We ran r²SCAN+rVV10 on cubic GaN and found that its bulk modulus B$_{0}$ is 200 GPa. Experimentally, GaN (hexagonal, P63mc) has a bulk modulus of 188 GPa.
When trigonal Zn$_{2}$TeSe (space group P3m1, No. 156) is calculated with r²SCAN+rVV10, the bulk modulus B$_{0}$ is 58 GPa.